First-principles data

* Th2Ni2I (P63/mmc): DFT (PBEsol) rise of pressure for each kelvin at fixed volume and 300 K by PBEsol 1.89 MPa/K
* HoNaO2 (R-3m, #166): DFT (PBEsol) rise of pressure for each kelvin at fixed volume and 300 K by PBEsol 3.90 MPa/K
* NiPtSc2 (Fm-3m, #225): DFT (PBEsol) rise of pressure for each kelvin at fixed volume and 300 K by PBEsol 5.20 MPa/K
* BaGe2Ni2 (C2/m, #12): DFT (PBEsol) rise of pressure for each kelvin at fixed volume and 300 K by PBEsol 2.30 MPa/K
* P2Th (Pnma, #62): DFT (PBEsol) rise of pressure for each kelvin at fixed volume and 300 K by PBEsol 2.34 MPa/K
* hexagonal LaO4P: DFT (PBEsol) rise of pressure for each kelvin at fixed volume and 300 K by PBEsol 1.04 MPa/K
* CuNiYb2 (Amm2, #38): DFT (PBEsol) rise of pressure for each kelvin at fixed volume and 300 K by PBEsol 2.20 MPa/K
* TaNiB (Pnma): DFT (PBEsol) rise of pressure for each kelvin at fixed volume and 300 K by PBEsol 5.40 MPa/K
* F4LuNa (I41/amd, #141): DFT (PBEsol) rise of pressure for each kelvin at fixed volume and 300 K by PBEsol 5.05 MPa/K
* BeCaF4 (I41/a, #88): DFT (PBEsol) rise of pressure for each kelvin at fixed volume and 300 K by PBEsol 4.13 MPa/K
* AlO6TeY (P312, #149): DFT (PBEsol) rise of pressure for each kelvin at fixed volume and 300 K by PBEsol 2.31 MPa/K
* CaO6Pt3 (Cmmm, #65): DFT (PBEsol) rise of pressure for each kelvin at fixed volume and 300 K by PBEsol 3.31 MPa/K
* Al7Pt2Rh4 (R-3m, #166): DFT (PBEsol) rise of pressure for each kelvin at fixed volume and 300 K by PBEsol 5.07 MPa/K
* Cs2F6KRh (Fm-3m, #225): DFT (PBEsol) rise of pressure for each kelvin at fixed volume and 300 K by PBEsol 3.26 MPa/K
* B2Cu2S3Se (C2, #5): DFT (PBEsol) rise of pressure for each kelvin at fixed volume and 300 K by PBEsol 2.76 MPa/K
* AcO4Ta (C2/c, #15): DFT (PBEsol) rise of pressure for each kelvin at fixed volume and 300 K by PBEsol 3.77 MPa/K